Q: What does LAK + Boltzmann transport with a constant mean free path give for La7Ir3 (space group P63mc) (after r2SCAN structural relaxation) (remark: the same calculation in r2SCAN missed its lab check)?
A: The weak-field ordinary Hall coefficient at 295 K with the magnetic field along the a axis is 3.40 ×10⁻¹⁰ m³/C, the R_H (ordinary, B → 0, B ∥ c, T = 295 K, negative if electron-like) is 3.23 ×10⁻¹⁰ m³/C and the low-field ordinary Hall constant at 295 K, averaged over field directions (positive if hole-like) is 3.34 ×10⁻¹⁰ m³/C.

Task: estimate the LAK + Boltzmann transport with a constant mean free path result for SrSn3 (space group R-3m) (after r2SCAN structural relaxation) (remark: the same calculation in r2SCAN missed its lab check).
Answer: weak-field ordinary Hall coefficient at 295 K with the magnetic field along the a axis 8.62 ×10⁻¹⁰ m³/C, R_H (ordinary, B → 0, B ∥ c, T = 295 K, negative if electron-like) 5.08 ×10⁻¹⁰ m³/C and low-field ordinary Hall constant at 295 K, averaged over field directions (positive if hole-like) 7.44 ×10⁻¹⁰ m³/C